rev-vdW-DF2//r²SCAN+rVV10 run on initially bare Si0.5Ge0.5(100), with buckled dimers (p(2×2)), after adsorbing 4.9 Br per nm², reaction 1/2 Br2(g) → Br(surface), 1.23 nm² cell (remark: r2SCAN+rVV10 missed its lab check on metals; one random arrangement of the alloy) finished: mean energy of reaction for building up this coverage from zero = -1.97 eV, interval-averaged reaction energy (coverage from 3.3/nm² to the current coverage) = -1.82 eV
RPBE//r²SCAN+rVV10 run on HCl-adsorbed a-HfO₂ (5.0 HCl/nm², initially bare surface), reaction HCl(g) → HCl(surface, split or whole), 1.20 nm² cell (remark: not checked against measurements; a rebuilt layer, which a real surface needn't reach; one patch of a glass that a learned potential made) finished: mean energy of reaction for building up this coverage from zero = -0.94 eV, interval-averaged reaction energy (coverage from 2.5/nm² to the current coverage) = -0.73 eV
RPBE//r²SCAN+rVV10 run on reconstructed clean β-Ga₂O₃(010) surface after replacement of 10.2 O atoms per nm² with 2 F each, reaction O(surface) + F2(g) → 2 F(surface) + 1/2 O2(g), 1.37 nm² cell (remark: not checked against measurements; a rebuilt layer, which a real surface needn't reach) finished: mean energy of reaction for building up this coverage from zero = -4.13 eV
RPA@PBEsol//r²SCAN+rVV10 run on Si(111)-H surface (one H on each top Si atom) at an adsorbed HCl coverage of 5.2 per nm², reaction HCl(g) → HCl(surface, split or whole), 1.15 nm² cell (remark: r2SCAN+rVV10 missed its lab check on metals; a rebuilt layer, which a real surface needn't reach) finished: mean energy of reaction for building up this coverage from zero = -0.58 eV
RPBE//r²SCAN+rVV10 run on initially bare Al(110), after adsorbing 1.1 S per nm², reaction S(g) → S(surface), 0.90 nm² cell (remark: r2SCAN+rVV10 missed its lab check) finished: mean energy of reaction for building up this coverage from zero = -4.49 eV
HSE06//r²SCAN+rVV10 run on initially bare β-Si₃N₄(101̄0) after 6.0 substitutions per nm², each of 3 O for 2 N, reaction 2 N(surface) + 3 H2O(g) → 3 O(surface) + 2 NH3(g), 1.32 nm² cell (remark: not checked against measurements; the slab may be too thin) finished: mean energy of reaction for building up this coverage from zero = -5.18 eV, interval-averaged reaction energy (coverage from 4.5/nm² to the current coverage) = -1.61 eV
RPBE//r²SCAN+rVV10 run on initially unpassivated tungsten (110) surface with hydrogen adsorbed to an areal density of 3.5 atoms/nm², reaction 1/2 H2(g) → H(surface), 0.85 nm² cell (remark: r2SCAN+rVV10 missed its lab check) finished: mean energy of reaction for building up this coverage from zero = -0.62 eV, interval-averaged reaction energy (coverage from 1.2/nm² to the current coverage) = -0.63 eV
RPBE//r²SCAN+rVV10 run on initially unpassivated copper (110) surface with chlorine adsorbed to an areal density of 16.7 atoms/nm², reaction HCl(g) → Cl(surface) + 1/2 H2(g), 0.72 nm² cell (remark: r2SCAN+rVV10 missed its lab check; a rebuilt layer, which a real surface needn't reach) finished: mean energy of reaction for building up this coverage from zero = -0.21 eV